Calculated properties

1. Cd2Co3N2Ni3 (Pmmm, #47), O(N) center (next to 4 Co and 2 Ni), 25% O: HSE06 net μ_spin per cell 9.504 Bohr magnetons, largest atomic spin magnetic moment 1.754 Bohr magnetons
2. Sb4SeS2Te3 (Cm): PBE E_f -0.16 eV/atom
3. beta-NOTa(001) (P2_1/c, #14), 7.6 Å film: HSEsol computed E_gap 2.87 eV; vs lab value: bulk NOTa (P21/c): band gap = 2.4 eV (powder, metal-loaded photocatalyst)
4. Ti2CN (P-3m1), (11-20) surface, 9.0 Å film: PBE specific surface energy 2.98 J m⁻²
5. CoFeLa2Si2 (P-4m2, #115), Ge(Si) center, 1 in 8: r2SCAN DOS near EF (about ±0.4 eV) 0.515 states/eV per atom
6. wurtzite AlN (P63mc): HSE06@PBE computed E_gap 5.47 eV; vs lab value: band gap = 6.0 eV (hexagonal)
7. PtSSe, P(S) center in a sheet, 1 in 12: PBE (remark: doubtful) workfunction 5.54 eV
8. Fe2CoNi (Imm2), (100) surface, 3.7 Å film: LDA workfunction 4.23 eV
9. C5Si3W2 (P3m1, #156), N(C) center (site 5 of 5), 6.67% N: PBE (remark: doubtful: the cells may differ in a second way, such as a distortion that only some of them made, so their differences needn't come from the stated change) DOS near EF (about ±0.4 eV) 0.342 states/eV per atom
10. CdMgO4Zn2(010) (Amm2, #38), 8.0 Å film: r2SCAN specific surface energy 2.29 J m⁻²
11. Si2P2O (Cmc21), (010) surface, 9.5 Å film: LDA ionization potential 5.22 eV
12. MgO (Fm-3m), (001) surface, 6.3 Å film: WC E_vac − E_CBM 1.64 eV; vs lab value: MgO (Fm-3m): electron affinity = 1 eV